formula & space group & system & method & remark & result \\
\hline
Ti$_{2}$AgAl$_{3}$ & Cmmm, no. 65 & - & DFT (LDA) & doubtful: it includes the strain energy of another functional's geometry & formation energy from the elements -0.4 eV atom⁻¹ \\
Au2GaSn2 & Cmc21 & (010) surface, 19.4 Å film & DFT-HSE06 & - & calculated bandgap energy 0.0 eV \\
Hf$_{2}$Se$_{3}$ & R-3, no. 148 & neutral H interstitial, 30-atom simulation cell & DFT-PBEsol & - & DOS within ~0.4 eV of E$_{F}$ 0.392 states/eV per atom \\
wurtz-stannite copper zinc silicon sulfide & - & substitutional Ga on the Zn site, 1/4 substitution & DFT-HSE06 & - & substitutional energy 1.7 eV \\